Calculations on a (100)-oriented surface of O4Sr5 (I4/m) (film thickness 8.2 Å) with HISS+SOC (remark: doubtful: it includes the strain energy of another functional's geometry) yield a surface formation energy of 0.62 J m-2. With optB88-vdW, we obtain for a (10-10)-oriented surface of C3NbTa2 (P-3m1) (film thickness 5.4 Å) (remark: doubtful) an electron work function of 4.12 eV. Calculations on perovskite calcium metaplumbate with LDA (remark: doubtful: it includes the strain energy of another functional's geometry) yield an enthalpy of formation of -2.09 eV/atom. With DD-r²SCANH, we obtain for v_Se (q = 0) (next to 2 Al and 1 P) in AlPSe3 (C2/m) (simulation box of 30 atoms) (remark: doubtful: a hybrid seldom loses a moment, so this one has probably kept a false state from its start) a calculated largest energy gap near the Fermi level of 0.800 eV, a net magnetic moment of the simulation cell (spin only) of 0.000 μ_B and a max. atomic spin moment ms of 0.340 μ_B. Calculations on Au3GaY4 (Cm) with r2SCAN yield an enthalpy of formation of -0.90 eV/atom. Calculations on a (010)-oriented surface of AgCu5 (Cmmm) (film thickness 16.4 Å) with r2SCAN yield an electron work function of 4.49 eV. Calculations on Zn_Ni (q = 0) (site 1 of 2) in Ni4O5Zn (C2/m) (simulation box of 30 atoms) with r2SCAN (remark: not the ground state) yield a net magnetic moment of the simulation cell (spin only) of 22 μ_B and a max. atomic spin moment ms of 1.690 μ_B. Calculations on Cl2IK3 (P-3m1) with MACE-MPA-0+D3(BJ) (machine-learned potential) yield a G_VRH of 8.30 GPa, a Young's modulus E in the Hill approximation of 21.45 GPa, an elastic modulus C11 of 29.06 GPa, an elastic modulus C12 of 11.88 GPa, an elastic modulus C13 of 13.27 GPa and an elastic modulus C33 of 21.03 GPa. Calculations on a (11-20)-oriented surface of IrO3 (iridium(VI) oxide) (R-3c) (film thickness 9.6 Å) with vdW-DF2 (remark: doubtful: it includes the strain energy of another functional's geometry) yield a surface formation energy of 1.06 J m-2. With HSE06, we obtain for Al2Mo3W2 (R-3m) an enthalpy of formation of -0.03 eV/atom. With LDA, we obtain for a (11-20)-oriented surface of AlCu2Ni (R3m) (film thickness 3.9 Å) an electron work function of 4.48 eV. With r²SCAN+rVV10, we obtain for a (100)-oriented surface of AgLiMoO4 (I-4) (film thickness 5.0 Å) a surface formation energy of 0.43 J m-2. With PBEsol, we obtain for Ge_Al in Ag2AlTe4Zn (I-4) (1 in every 4 substituted) an energy of substitution of 0.63 eV. Calculations on a neutral Ni-on-Pt antisite in WPtNi2 (I-4m2) (36-atom cell) with r2SCAN yield a density of electronic states g(E) within roughly 0.4 eV on either side of the Fermi level of 0.637 states/eV per atom. With EV93, we obtain for N_O in SrZnO2 (strontium zincate) (R-3m) (1 in every 14 substituted) a net magnetic moment of the simulation cell (spin only) of 0.999 μ_B and a max. atomic spin moment ms of 0.532 μ_B. With PBEsol, we obtain for a neutral Se vacancy (site 3 of 3) in Cd5HgS3Se3 (Cm) (36-atom cell, from the pure elements) a formation energy of 2.66 eV. Calculations on Zr_Ta (site 1 of 3) in C2N3Nb2Ta3 (P3m1) (1 in every 12 substituted) with LDA yield a density of electronic states g(E) within roughly 0.4 eV on either side of the Fermi level of 0.464 states/eV per atom. Calculations on a (010)-oriented surface of NaPSe3 (C2/m) (film thickness 11.5 Å) with HSE06 yield a valence band maximum below the vacuum level of 5.06 eV. Calculations on CoNb5RhV (Pmm2) with r2SCAN yield an average bond length from V to its 14 closest atoms of 2.925 Å. With HSE06, we obtain for a neutral Pt-on-Te antisite in PtSnTe (Pca21) (24-atom cell, from the pure elements) (remark: doubtful: it includes the strain energy of another functional's geometry) a formation energy of 1.98 eV. Calculations on Ag_Cu in CuPZr2 (Amm2) (1 in every 7 substituted) with HISS yield a density of electronic states g(E) within roughly 0.4 eV on either side of the Fermi level of 0.415 states/eV per atom. Calculations on a two-dimensional crystal of 4H-plumbous iodide (P63mc) (2 ML) with HSE06@PBE yield an E_vac − E_CBM of 3.64 eV. With mBEEF, we obtain for the (11-20) surface of MgInVCl6 (P312) (12.6 Å film) a total magnetic moment per atom of 0.22 μ_B/atom. Calculations on a (010)-oriented surface of MgTe2Zn (Pna21) (film thickness 4.4 Å) with PBEsol yield a valence band maximum below the vacuum level of 5.86 eV. Calculations on Hg substituting for Au (next to 4 In and 4 Sb) in Au3In3BiSb2 (P3m1) (1 in 12) with PET-MAD-S 1.6 (machine-learned potential) yield an energy of substitution of 0.92 eV. Calculations on Cu substituting for Pt in PtCoO2 (R-3m) (1 in 7) with HSE06 (remark: doubtful: the average over energy may be far from the value at the Fermi level itself, and can even change the other way) yield a density of electronic states g(E) within roughly 0.4 eV on either side of the Fermi level of 0.050 states/eV per atom. With HSE06, we obtain for a (100)-oriented surface of sellaite (magnesium difluoride) (film thickness 13.9 Å) a calculated smallest direct gap of 8.908 eV. As measured, bulk MgF2 (P42/mnm) has an optical gap of 11.8 eV (single crystal, approximate one-photon absorption edge). Calculations on Cd_Al (site 5 of 6) in Al2AsSb (Pm) (16.7% Cd-doped) with r2SCAN yield a calculated ε(lowest unoccupied) − ε(highest occupied) of 0.000 eV. With r2SCAN, we obtain for Sn4P5N3 (R3) a ρ of 5.482 g/cc, an average nearest-neighbor distance ⟨dNN⟩ of 2.002 Å, a lattice parameter a of 8.374 Å, a c lattice constant of 10.05 Å, a mean nearest-neighbour distance of N of 1.718 Å and a mean nearest-neighbour distance of P of 1.868 Å. With HSE06, we obtain for a neutral Be vacancy (site 2 of 2) in BeZnSe2 (Cm) (32-atom cell) (remark: doubtful: the moment doesn't fit the electron count, so bands are partly filled on this k-mesh) a calculated largest energy gap near the Fermi level of 3.046 eV, a calculated ε(lowest unoccupied) − ε(highest occupied) of 0.000 eV, a net magnetic moment of the simulation cell (spin only) of 1.75 μ_B and a max. atomic spin moment ms of 0.333 μ_B. Calculations on Ge_Ni (site 4 of 4) in Co3Fe8MnNi4 (P4mm) (25% Ge-doped) with PBEsol (remark: doubtful) yield a density of electronic states g(E) within roughly 0.4 eV on either side of the Fermi level of 1.077 states/eV per atom, a spin polarization P close to the Fermi level of -12.58 %, a net magnetic moment of the simulation cell (spin only) of 21.53 μ_B and a max. atomic spin moment ms of 2.629 μ_B. Calculations on the (100) surface of Pd8Au2Te (C2/m) (6.9 Å film) with PET-MAD-S 1.6 (machine-learned potential) yield a surface formation energy of 1.55 J m-2.